Th₂NiSi₂ [No. 12] / DFT-r2SCAN / volume 21 Å³/atom
elpasolite cesium sodium yttrium fluoride / r2SCAN+rVV10 / volume 18 Å³/atom